rev-vdW-DF2 run on α-cristobalite SiO₂(101) with a single-silanol density of 4.9 nm⁻², band of the C-C stretch of CH bonded to two C and Hf (the lower in wavenumber of 2 such; one mode per cell) at the reacting site before the step O-Hf(C5H5)(NMe2)(OH)* + H2O → O-Hf(C5H5)(OH)2* + HNMe2 (earlier: HfCp(NMe2)3 binds at O-H and loses NMe2 as HNMe2, then H2O replaces the grafted group's NMe2 with OH, releasing HNMe2), 1.6 nm² per periodic cell (remark: such values missed their lab check in r2SCAN+rVV10) finished: harmonic wavenumber = 1122 cm-1
rev-vdW-DF2 run on β-Si₃N₄(0001) surface terminated with 6.0 NH₂ and 6.0 NH per nm², band of the scissor of NH2 bonded to Si (4 modes per cell) at the reacting site after the step Ru(dmbd)(CO)3 → Ru(dmbd)(CO)2* + CO (dmbd = 2,3-dimethylbutadiene), 1.5 nm² per periodic cell (remark: such values missed their lab check in r2SCAN+rVV10; the product may have lower forms) finished: harmonic wavenumber (intensity-weighted mean) = 1494 cm-1
PBEsol run on bare Ir(111), band of the C-C stretch of CH bonded to two C and Ru (mixed with the C-C stretch of CH2 bonded to two C; bend of CH bonded to two C and Ru; the higher in wavenumber of 2 such; 2 modes per cell) at the reacting site after the step Ru(EtCp)2 → C14H17Ru* + H* (Ru(EtCp)2 dissociates at a C-H bond of an ethyl's CH3), 1.0 nm² cell (remark: such values missed their lab check in r2SCAN+rVV10; the product may have lower forms) finished: harmonic wavenumber (intensity-weighted mean) = 1465 cm-1
PBEsol run on surface-hydroxylated α-Al₂O₃(0001) with bridge-bonded OH at an areal density of 15.3 nm⁻², band of the twist of CH2 bonded to C and Ru (mixed with the rock of CH3 bonded to C; rock of CH2 bonded to C and Ru; one mode per cell) at the reacting site after the step Ru(dmbd)(CO)3 → Ru(dmbd)(CO)2* + CO (dmbd = 2,3-dimethylbutadiene), 1.4 nm² per periodic cell (remark: such values missed their lab check in r2SCAN+rVV10; the product may have lower forms) finished: harmonic wavenumber = 994 cm-1
r2SCAN+rVV10 run on Si(100)-(2×1):H with one H bonded to each Si of every dimer, band of the antisymmetric C-H stretch of CH3 bonded to C (the lower in wavenumber of 2 such; 4 modes per cell) at the reacting site after the step Si-H* + Ir(acac)3 → Si-Ir(acac)2* + Hacac, 1.2 nm² per periodic cell (remark: the product may have lower forms) finished: harmonic wavenumber (intensity-weighted mean) = 3090 cm-1, anharmonic wavenumber (Morse estimate) = 2962 cm-1, harmonic wavenumber with D in place of H = 2284 cm-1
r2SCAN+rVV10 run on hydroxylated monoclinic HfO2(-111), with 2.3 terminal OH and 2.3 bridging OH per nm², band of the torsion of OH bonded to Hf (mixed with the Hf-O stretch of OH bonded to Hf; one mode per cell) at the reacting site before the step O-H* + InMe3 → O-InMe2* + CH4, 1.3 nm² cell (remark: such values missed their lab check in r2SCAN+rVV10) finished: harmonic wavenumber = 533 cm-1
rev-vdW-DF2 run on clean (110) surface of molybdenum, band of the C-H stretch of CH3 bonded to three Mo (one mode per cell) at the reacting site after the step OMe* → O* + CH3* (earlier: OMe is adsorbed alone), 1.1 nm² per periodic cell (remark: such values missed their lab check in r2SCAN+rVV10; the product may have lower forms) finished: harmonic wavenumber = 2947 cm-1
rev-vdW-DF2 run on a-InGaZnO₄ terminated by OH at an areal density of 6.9 nm⁻², band of the O-H stretch of hydrogen-bonded OH bonded to Al and In (one mode per cell) at the reacting site after the step O-AlCl2* + H2O → O-AlCl(OH)* + HCl (earlier: AlCl3 monomer binds at O-H and loses Cl as HCl), 1.2 nm² per periodic cell (remark: such values missed their lab check in r2SCAN+rVV10; one small patch, and a learned potential made the glass; the product may have lower forms) finished: harmonic wavenumber = 3158 cm-1